Computed values

Within HSE06, the V6WO12 (11-20) surface (R-3, rhombohedral) (8.9 Å thick film) is found to have an IP of 4.4 eV.

A neutral Se vacancy in a sheet of CaMgP2Se6 (30-atom cell) was studied in r2SCAN-L (remark: doubtful), where its IP equals 6.3 eV.

Within PBEsol, a Zn atom occupying a Sc lattice site in wolframite-type ScTaO4 (on 1 of 4 sublattice sites) is found to have a ΔE_sub of 7.8 eV.

Ag substituting for Rh (site 1 of 2) in Rh2CoAl4 (P4/mmm) (1 in 8) was studied in r²SCAN, where its lattice parameter a equals 4.144 Å, its c equals 5.819 Å, its avg. dopant–NN distance (8 neighbors) equals 2.585 Å and its volumetric strain based on volume per atom equals 1.501 %.

the PtTe5 (100) surface (Cmmm, orthorhombic) (8.2 Å thick film) was studied in HSE12, where its theoretical band-gap energy equals 0.0 eV.

Within r²SCAN, an Ag atom occupying a Cu lattice site (4-fold site) in La2PdCu3Al4 (C222, orthorhombic) (on 1 of 9 sublattice sites) (remark: doubtful: it includes the strain energy of another functional's geometry) is found to have a ΔE_sub of 0.0 eV.

The (11-20) surface of MgTi4InN2 (P-6m2) (4.6 Å film) was studied in PBEsol, where its E_surf equals 2.0 J m-2.

Within LDA, the Zr3ZnO (110) surface (Cmcm, orthorhombic) (12.9 Å thick film) is found to have a work function of 2.8 eV.

A Ga atom occupying a Bi lattice site in Bi2O2Se (I4/mmm, tetragonal) (on 1 of 10 sublattice sites) was studied in r²SCAN, where its lattice parameter a equals 3.877 Å, its c equals 12.30 Å, its avg. dopant–NN distance (4 neighbors) equals 1.895 Å and its volumetric strain based on volume per atom equals -0.651 %.

Within HSE06+D3(BJ), a Si atom occupying a Ga lattice site in In2GaSe3 (C2/m, monoclinic) (on 1 of 6 sublattice sites) (remark: doubtful: it includes the strain energy of another functional's geometry) is found to have a ΔE_sub of 1.9 eV.

Within PBEsol, the Y3Sc2 (11-20) surface (R-3m, rhombohedral) (6.8 Å thick film) is found to have a work function of 3.1 eV.

Within r²SCAN, a W atom occupying a Ta lattice site in TaNi6Zn (P4/mmm, tetragonal) (on 1 of 4 sublattice sites) is found to have a lattice parameter a of 3.600 Å, a c of 7.042 Å, an avg. dopant–NN distance (12 neighbors) of 2.516 Å and a volumetric strain based on volume per atom of -0.426 %.

Within r²SCAN, Hf2Zr2Zn2In5 (Pm, monoclinic) is found to have a formation energy of -0.3 eV per atom.

A neutral Mo vacancy in NbV2Mo (P4/mmm, tetragonal) (supercell size: 32 atoms, reference: pure elements) was studied in PBEsol, where its formation enthalpy equals 3.5 eV.

TaNb2Mo5 (I4/mmm) was studied in r2SCAN+SOC, where its formation energy equals -0.1 eV per atom.

A neutral S-on-Sn antisite defect in SrSnS2F (P4/nmm, tetragonal) (supercell size: 40 atoms, reference: pure elements) was studied in HSE06 (remark: doubtful: it includes the strain energy of another functional's geometry), where its formation enthalpy equals 2.0 eV.

A Cd atom occupying a Li lattice site (site 3 of 3) in Li2NbO3 (C2/m, monoclinic) (on 1 of 12 sublattice sites) was studied in r²SCAN, where its theoretical widest band gap in the vicinity of the Fermi level equals 2.192 eV and its theoretical gap between the highest occupied and lowest unoccupied levels equals 0.000 eV.

Within HSE06, Zr2CoNi3Ge3 (Amm2, orthorhombic) is found to have a mean density of states in a window of roughly ±0.4 eV centred on EF of 0.426 states/eV per atom.

A neutral O interstitial in HfGe (Fm-3m, cubic) (32-atom supercell) was studied in r²SCAN, where its mean density of states in a window of roughly ±0.4 eV centred on EF equals 0.226 states/eV per atom.

Within PBEsol, ordered Mg0.25Cd0.5Zn0.25Te0.75S0.25 (Cm, monoclinic) is found to have a cell volume per atom of 30 Å^3/atom.

Mg3AuZn2 (P4/mmm, tetragonal) was studied in PET-OMat-S (machine-learned potential), where its bulk modulus K equals 59 GPa.

PtSnSe (Pca2_1, orthorhombic) was studied in PET-OMat-S (machine-learned potential), where its lowest ω_opt(Γ) (< 0 if imaginary) equals 72.24 cm-1.

Within PBEsol, the RuNiCuAl2 (100) surface (I4mm, tetragonal) (4.4 Å thick film) is found to have an E_surf of 2.6 J m-2.

A Fe atom occupying a Zn lattice site (site 3 of 4) in MgZn2O3 (Amm2, orthorhombic) (on 1 of 8 sublattice sites) was studied in vdW-DF, where its total magnetization of the cell equals 4.062 μ_B and its maximum local spin moment equals 3.571 μ_B.

The (100) surface of BaSr3Pd (I4mm) (12.1 Å film) was studied in r2SCAN+SOC, where its mean density of states in a window of roughly ±0.2 eV centred on EF equals 0.671 states/eV per atom.

Within r²SCAN, Mg4Au2In (R-3m, rhombohedral) is found to have a mean density of states in a window of roughly ±0.4 eV centred on EF of 0.311 states/eV per atom.

A neutral In vacancy (site 4 of 5) in In5GaP6 (Cm) (36-atom cell) was studied in r2SCAN+D3(BJ) (remark: doubtful: the moment doesn't fit the electron count, so bands are partly filled on this k-mesh), where its total magnetization of the cell equals 2.216 μ_B and its maximum local spin moment equals 0.464 μ_B.

The (110) surface of Mn3Fe3Ni4 (P4/mmm) (5.2 Å film) was studied in HSE06, where its net magnetization equals 2.5 μB per atom.

A W atom occupying a Hf lattice site in Hf2S (P-3m1, trigonal) (on 1 of 18 sublattice sites) was studied in PBEsol, where its ΔE_sub equals 2.5 eV.

A neutral Te vacancy in Cs3RbTe2 (P-4m2) (24-atom cell, from the pure elements) was studied in HSE06 (remark: doubtful: it includes the strain energy of another functional's geometry), where its formation enthalpy equals 3.9 eV.

A neutral Te vacancy in NbTeBr3 (P2/c, monoclinic) (40-atom supercell) was studied in HSE06+D3(BJ), where its theoretical widest band gap in the vicinity of the Fermi level equals 1.524 eV and its theoretical gap between the highest occupied and lowest unoccupied levels equals 1.524 eV.

Nb8Mo6IrRu (Fmmm, orthorhombic) was studied in PET-OMAD-S (machine-learned potential), where its formation energy equals -0.2 eV per atom.